First-principles data

Q: What does HSE06 give for the Fe-H pair (Feᵢ–Hᵢ) in Si (silicon) (charge +2, spin 3/2, about Cs symmetry, nucleus: Si with 4 Si at 2.35 to 2.39 Å and 1 Fe at 2.81 Å, 2.81 Å from the atom with the most spin) (remark: the isotropic part lacks core polarization)?
A: The ²⁹Si A-tensor principal component of least magnitude is -2.30 MHz, the ²⁹Si A-tensor principal component of second-largest magnitude is -3.89 MHz and the ²⁹Si HF tensor principal value Aii (largest in magnitude) is -4.90 MHz.

Task: estimate the HSE06 result for Zr on Si's site next to a vacancy of O in α-quartz SiO2 (P3221) (charge +1, spin 1/2, about C1 symmetry, nucleus: Si with 3 O at 1.58 to 1.59 Å, with the most spin) (remark: this charge is never the stable one; the isotropic part lacks core polarization).
Answer: ²⁹Si A-tensor principal component of least magnitude -346 MHz, ²⁹Si A-tensor principal component of second-largest magnitude -346 MHz and ²⁹Si HF tensor principal value Aii (largest in magnitude) -441 MHz

Task: estimate the HSE06 result for Cu incorporated on the Si sublattice (Cu_Si) in 4H-silicon carbide (4H polytype, charge -2, spin 1/2, on the hexagonal site of Si, about Cs symmetry, nucleus: Si with 4 C at 1.81 to 1.91 Å, 3.06 Å from the atom with the most spin, mean of 2 alike) (remark: the isotropic part lacks core polarization).
Answer: ²⁹Si A-tensor principal component of least magnitude -9.28 MHz, ²⁹Si A-tensor principal component of second-largest magnitude -9.56 MHz and ²⁹Si HF tensor principal value Aii (largest in magnitude) -11.8 MHz

Task: estimate the HSE06 result for the C-O pair (C_Si–O_N) in beta-silicon nitride (charge -2, spin 1/2, on the N site with 3 Si at a mean 1.74 Å, about C1 symmetry, nucleus: Si with 4 N at 1.74 to 1.76 Å, 2.92 Å from the atom with the most spin) (remark: the isotropic part lacks core polarization).
Answer: ²⁹Si A-tensor principal component of least magnitude -30.2 MHz, ²⁹Si A-tensor principal component of second-largest magnitude -31.0 MHz and ²⁹Si HF tensor principal value Aii (largest in magnitude) -38.9 MHz

Q: What does HSE06 give for a N monovacancy (V_N) in sinoite (disilicon dinitride oxide) (charge -2, spin 1/2, about C1 symmetry, nucleus: Si with 1 O at 1.68 Å, 2 N at 1.78 to 1.82 Å and 1 Si at 2.36 Å, 2.36 Å from the atom with the most spin) (remark: the isotropic part lacks core polarization)?
A: The ²⁹Si A-tensor principal component of least magnitude is -19.3 MHz, the ²⁹Si A-tensor principal component of second-largest magnitude is -24.3 MHz and the ²⁹Si HF tensor principal value Aii (largest in magnitude) is -49.4 MHz.